anatase TiO2:In,Cl (1 In replacing Ti, 1 Cl replacing O, 8-formula-unit cell), lowest arrangement found, stress-free, space group P1 | r²SCAN+rVV10 (remark: not checked against measurements; functionals give different forms of the anatase cell) | share of O in the valence band edge: 0.75 | share of Cl in the valence band edge: 0.21 | share of Ti in the conduction band edge: 0.96
N2H4 adsorbed on bare α-quartz SiO2(0001), closed by siloxane bridges, coverage 0.70 per nm², intact | r²SCAN+rVV10 (remark: not checked against measurements) | adsorption energy (negative if bound): -0.40 eV
Si dangling bond with two Ge back bonds and one Si back bond near the interface between a HfO2/SiO2 stack and Si0.75Ge0.25(001) strained to the Si lattice constant, 0.6 Å into the Si0.75Ge0.25 from interface 4, the lower (001) face of Si0.75Ge0.25 against SiO2, total charge 0, reaction: Si• + H2 → Si-H + H | RPBE + transition-state theory with a kT/h prefactor (remark: one path at one site in one model; the released atom ends up bonded, not free; an end point may not be fully relaxed; the same calculation in HSE06 missed its lab check) | log10 of the zero-point-corrected forward rate per second (at 125 °C): 1.2 | log10 of the zero-point-corrected forward rate per second (at 400 °C): 6.2
Ru (0001), bare, reaction Ru(EtCp)2 → C14H17Ru* + H* (by C-H scission; Ru(EtCp)2 = bis(ethylcyclopentadienyl)ruthenium) at a full inhibitor layer of N,N-dimethylaniline (bound by PhNMe2 → C8H10N* + ½ H2; 1.9 per nm²), less one molecule per cell,, 1.57 nm² cell | optB88-vdW//r²SCAN+rVV10 (remark: not checked against measurements) | reaction energy (from the separated reactants to the adsorbed products): -1.73 eV